amorphous mixed oxide of indium, gallium and zinc in the atomic proportions 2:2:1, Ga atom (neighbours O at 1.85, 1.86, 1.86 and 1.90 Å; nearest metal In at 2.82 Å; 2.33 Å from the defect) at interstitial H (charge 0; as H on metal; nearest metals In at 2.3 Å, Ga at 2.3 Å, In at 2.4 Å, Ga at 2.4 Å and Ga at 2.9 Å) by LAK on r2SCAN geometries (remark: a learned potential made the glass; this form is never the stable one in HSE06) => net s spin on the atom (in its PAW sphere) -0.004 electrons, net p spin on the atom (in its PAW sphere) -0.006 electrons, net d spin on the atom (in its PAW sphere) 0.001 electrons
amorphous InGaZnO4 of low density (5.53 g/cm³), H atom (neighbours Ga at 1.58 Å (which has 3 O), In at 2.35 Å (4 O); nearest O at 2.51 and 2.53 Å) at an O vacancy holding one H (charge +1; as H on metal; the missing O was bonded to 1 In, 2 Ga and 1 Zn; nearest metals Ga at 1.7 Å, In at 2.5 Å, Ga at 2.6 Å, Zn at 2.7 Å and Ga at 3.4 Å) by r2SCAN meta-GGA (remark: such values missed their lab check, which had only other elements; a learned potential made the glass) => quadrupole coupling C_Q of ²H 0.065 MHz, field-gradient asymmetry η 0.29